DFT results

ScAgSn in No. 62, spin polarisation off | r²SCAN | bulk elastic modulus 84 GPa